Calculated properties

Formula & Symmetry & Case & Method & Remark & Result \\
\hline
kesterite copper zinc germanium sulfide & I-4 & CB electrons & HSE06 with spin–orbit coupling & - & thermopower at 900 K for a doping level of 1e+18 cm⁻³ -568 μV K⁻¹; thermopower at 900 K for a doping level of 1e+19 cm⁻³ -375 μV K⁻¹; thermopower at 900 K for a doping level of 1e+20 cm⁻³ -209 μV K⁻¹; thermopower at 900 K for a doping level of 1e+21 cm⁻³ -90 μV K⁻¹ \\
columbite-type zinc metavanadate & - & CB electrons & HSE06 with spin–orbit coupling & - & thermopower at 900 K for a doping level of 1e+18 cm⁻³ -834 μV K⁻¹; thermopower at 900 K for a doping level of 1e+19 cm⁻³ -636 μV K⁻¹; thermopower at 900 K for a doping level of 1e+20 cm⁻³ -438 μV K⁻¹; thermopower at 900 K for a doping level of 1e+21 cm⁻³ -244 μV K⁻¹ \\
Ba3Si6O9N4 & P3 & holes & r²SCAN with spin–orbit coupling & The holes are so heavy that they may hop rather than move in bands, which the calculation assumes & thermopower at 900 K for a doping level of 1e+18 cm⁻³ 796 μV K⁻¹; thermopower at 900 K for a doping level of 1e+19 cm⁻³ 598 μV K⁻¹; thermopower at 900 K for a doping level of 1e+20 cm⁻³ 399 μV K⁻¹; thermopower at 900 K for a doping level of 1e+21 cm⁻³ 195 μV K⁻¹ \\
V2O5 (vanadium pentoxide) & P21/c & CB electrons & r²SCAN with spin–orbit coupling & - & thermopower at 900 K for a doping level of 1e+18 cm⁻³ -742 μV K⁻¹; thermopower at 900 K for a doping level of 1e+19 cm⁻³ -544 μV K⁻¹; thermopower at 900 K for a doping level of 1e+20 cm⁻³ -349 μV K⁻¹; thermopower at 900 K for a doping level of 1e+21 cm⁻³ -171 μV K⁻¹ \\
PrP5 (praseodymium pentaphosphide) & P21/m & CB electrons & r²SCAN with spin–orbit coupling & The undoped crystal's own electrons and holes change the coefficient by 10 μV/K or more up to 10¹⁸ per cm³ at 300 K, up to 10¹⁹ at 600 K and up to 10²⁰ at 900 K, and the second set's often at heavier doping and lower temperature too. Those values hang on the gap, and on giving electrons and holes the same relaxation time. r2SCAN usually makes a gap too narrow. In the DFT code and without spin-orbit coupling, HSE06 gives these bands a gap of 0.53 eV & thermopower at 900 K for a doping level of 1e+18 cm⁻³ -54 μV K⁻¹; thermopower at 900 K for a doping level of 1e+19 cm⁻³ -80 μV K⁻¹; thermopower at 900 K for a doping level of 1e+20 cm⁻³ -154 μV K⁻¹ \\
CsNbP2O8 & C2/m & CB electrons & HSE06 with spin–orbit coupling & - & thermopower at 900 K for a doping level of 1e+18 cm⁻³ -754 μV K⁻¹; thermopower at 900 K for a doping level of 1e+19 cm⁻³ -556 μV K⁻¹; thermopower at 900 K for a doping level of 1e+20 cm⁻³ -359 μV K⁻¹; thermopower at 900 K for a doping level of 1e+21 cm⁻³ -171 μV K⁻¹ \\
Ca2Ta2O7 (calcium pyrotantalate) & Fd-3m & CB electrons & HSE06 with spin–orbit coupling & - & thermopower at 900 K for a doping level of 1e+18 cm⁻³ -736 μV K⁻¹; thermopower at 900 K for a doping level of 1e+19 cm⁻³ -538 μV K⁻¹; thermopower at 900 K for a doping level of 1e+20 cm⁻³ -342 μV K⁻¹; thermopower at 900 K for a doping level of 1e+21 cm⁻³ -161 μV K⁻¹ \\
columbite-type magnesium metavanadate & Pbcn & CB electrons & r²SCAN with spin–orbit coupling & The electrons are so heavy that they may hop rather than move in bands, which the calculation assumes & thermopower at 900 K for a doping level of 1e+18 cm⁻³ -849 μV K⁻¹; thermopower at 900 K for a doping level of 1e+19 cm⁻³ -651 μV K⁻¹; thermopower at 900 K for a doping level of 1e+20 cm⁻³ -452 μV K⁻¹; thermopower at 900 K for a doping level of 1e+21 cm⁻³ -254 μV K⁻¹ \\
PdNb2S6 & C2/m & holes & r²SCAN with spin–orbit coupling & The undoped crystal's own electrons and holes change the coefficient by 10 μV/K or more up to 10²⁰ per cm³ at 300 K, up to 10²⁰ at 600 K and up to 10²¹ at 900 K, and the second set's often at heavier doping and lower temperature too. Those values, of which some even have their sign reversed, hang on the overlap, and on giving electrons and holes the same relaxation time. r2SCAN can close a real gap. HSE06 gives these bands a gap of 0.01 eV & thermopower at 900 K for a doping level of 1e+18 cm⁻³ -20 μV K⁻¹; thermopower at 900 K for a doping level of 1e+19 cm⁻³ -20 μV K⁻¹; thermopower at 900 K for a doping level of 1e+20 cm⁻³ -18 μV K⁻¹; thermopower at 900 K for a doping level of 1e+21 cm⁻³ 7 μV K⁻¹ \\
CdAg2SiTe3S & Cm & CB electrons & r²SCAN with spin–orbit coupling & The undoped crystal's own electrons and holes change the coefficient by 10 μV/K or more up to 10¹⁸ per cm³ at 900 K, and the second set's often at heavier doping and lower temperature too. Those values hang on the gap, and on giving electrons and holes the same relaxation time. r2SCAN usually makes a gap too narrow. HSE06 gives these bands a gap of 1.13 eV & thermopower at 900 K for a doping level of 1e+18 cm⁻³ -376 μV K⁻¹; thermopower at 900 K for a doping level of 1e+19 cm⁻³ -260 μV K⁻¹; thermopower at 900 K for a doping level of 1e+20 cm⁻³ -141 μV K⁻¹ \\
GeSb2Se4 & R3m & holes & HSE06 with spin–orbit coupling & - & thermopower at 900 K for a doping level of 1e+18 cm⁻³ 7 μV K⁻¹; thermopower at 900 K for a doping level of 1e+19 cm⁻³ 50 μV K⁻¹; thermopower at 900 K for a doping level of 1e+20 cm⁻³ 162 μV K⁻¹; thermopower at 900 K for a doping level of 1e+21 cm⁻³ 67 μV K⁻¹ \\
Na3As (sodium arsenide) & P63/mmc & holes & r²SCAN with spin–orbit coupling & The undoped crystal's own electrons and holes change the coefficient by 10 μV/K or more up to 10¹⁸ per cm³ at 600 K and up to 10¹⁹ at 900 K, and the second set's often at heavier doping and lower temperature too. Those values, of which some even have their sign reversed, hang on the gap, and on giving electrons and holes the same relaxation time. r2SCAN usually makes a gap too narrow. HSE06 gives these bands a gap of 0.66 eV & thermopower at 900 K for a doping level of 1e+18 cm⁻³ -236 μV K⁻¹; thermopower at 900 K for a doping level of 1e+19 cm⁻³ 422 μV K⁻¹; thermopower at 900 K for a doping level of 1e+20 cm⁻³ 390 μV K⁻¹; thermopower at 900 K for a doping level of 1e+21 cm⁻³ 208 μV K⁻¹ \\